* FePd15Sn4 [P4/mmm, tetragonal]: DFT (r2SCAN) 5p orbital population per Sn atom (occupied states) 2.4, band center ε_5p − E_F of occupied Sn states -4.28 eV
* niobium pyrophosphate (NbP2O7) [P21, monoclinic]: DFT (r2SCAN) stiffness coefficient c46 -24.0 GPa
* Al(H2PO2)3 [C2/c, monoclinic]: DFT (r2SCAN) E_form -1.47 eV/atom
* TaZnAl [Amm2, orthorhombic]: DFT (r2SCAN) theoretical band gap with SOC 0.00 eV
* NiPd2Pt2 [R-3m, rhombohedral]: DFT (r2SCAN) average volume of nickel atoms by Bader partitioning 10.3 Å3, average volume of palladium atoms by Bader partitioning 14.7 Å3, average volume of platinum atoms by Bader partitioning 16.2 Å3
* C4H10NO5P [P-1, triclinic]: r²SCAN+rVV10 electron mass 11° off the [011] direction 9.8 m_0, electron effective mass at 7° from the a axis 13 m_0, electron mass 11° off the [01−1] direction 33 m_0
* ordered Cs2.5Rb0.5Bi [P-6m2, hexagonal]: r²SCAN+rVV10 average volume of cesium atoms by Bader partitioning 46.6 Å3, average volume of rubidium atoms by Bader partitioning 36.6 Å3, average volume of bismuth atoms by Bader partitioning 78.5 Å3
* CaGaSiH [P3m1, trigonal]: DFT (r2SCAN) conduction-band effective mass parallel to the ab plane 0.23 m_0, m_e* along c 0.53 m_0